Calculated properties

crystal & space group & method & result \\
\hline
Sc$_{6}$Co$_{5}$Al$_{7}$ & P6$_{3}$/mcm, hexagonal & r2SCAN meta-GGA & nearest neighbours (Co–Al) 2.51 Å; nearest neighbours (Sc–Co) 2.89 Å \\
La$_{4}$FeGe & P$\bar{1}$, triclinic & r2SCAN meta-GGA & nearest neighbours (Fe–Fe) 2.30 Å; nearest neighbours (La–Fe) 2.74 Å; nearest neighbours (La–Ge) 3.14 Å \\
C$_{8}$H$_{4}$O$_{6}$U & C2/c, monoclinic & r²SCAN+rVV10 & nearest neighbours (H–C) 1.08 Å; nearest neighbours (C–O) 1.26 Å; nearest neighbours (C–C) 1.39 Å; nearest neighbours (U–O) 1.77 Å \\
HfTa$_{2}$Ru$_{3}$ & P4/mmm, tetragonal & r2SCAN meta-GGA & nearest neighbours (Ta–Ru) 2.73 Å; nearest neighbours (Hf–Ru) 2.79 Å \\
FrEuSb & P4/nmm, tetragonal & r²SCAN+rVV10 & nearest neighbours (Eu–Sb) 3.26 Å; nearest neighbours (Fr–Sb) 3.92 Å \\
La$_{3}$Ni$_{2}$Ge$_{7}$ & Cmmm, orthorhombic & r2SCAN meta-GGA & nearest neighbours (Ni–Ge) 2.37 Å; nearest neighbours (La–Ge) 3.05 Å \\
BaMoO$_{4}$Cl & C2/m, monoclinic & r²SCAN+rVV10 & nearest neighbours (Mo–O) 1.75 Å; nearest neighbours (Cl–Cl) 2.01 Å; nearest neighbours (Ba–O) 2.70 Å \\
Dy$_{2}$CdGe$_{2}$ & P4/mbm, tetragonal & r2SCAN meta-GGA & nearest neighbours (Ge–Ge) 2.49 Å; nearest neighbours (Cd–Ge) 2.90 Å; nearest neighbours (Dy–Ge) 2.93 Å \\